First-principles data

crystal	symmetry	functional	result
La1 Pd12 Y3	P4/mmm	r2SCAN	L* (CIELAB colour) 75; CIELAB a* -1; yellowness (b*) -7; colour coordinate C* (CIELAB) 7
Ce3W2N6	I4/mmm	r2SCAN	5d orbital population per Ce atom (occupied states) 1.5; band center ε_5d − EF of occupied Ce states -4.11 eV; 4f orbital population per Ce atom (occupied states) 1.2; band center ε_4f − EF of occupied Ce states -0.82 eV; 5d orbital population per W atom (occupied states) 3.7; band center ε_5d − EF of occupied W states -4.82 eV
As3 Te1 Y4	P6₃/mmc	r²SCAN+rVV10	absorptive part of the interband relative permittivity at 3 eV 10; absorptive part of the interband relative permittivity at 5 eV 9.4
Na3 Sc3 Te8 U1	R-3m	r²SCAN+rVV10	CBM effective mass 3.40 mₑ